Tersoff (force field) gives Ge3Si5 (P-43m) a VRH shear modulus G of 55.52 GPa, a VRH Young's modulus of 137.9 GPa, a ΔE_mix vs. Fd-3m Ge and Fd-3m Si of 7.872 meV/atom, a ν_H of 0.242, a Vickers hardness (empirical model) of 8.384 GPa and a polycrystalline P-wave velocity of 6.778 km/s.
PET-OMat-S (machine-learned potential) gives AlAsIn3Sb3 (R3m) a VRH shear modulus G of 21.81 GPa, a VRH Young's modulus of 55.80 GPa, a highest Γ-point phonon frequency of the simulation cell of 289.1 cm⁻¹, an excess enthalpy over a mechanical mixture of P-43m In4AsSb3 and P-43m Al4AsSb3 of 7.918 meV/atom, a ν_H of 0.279 and a Vickers hardness (empirical model) of 3.294 GPa.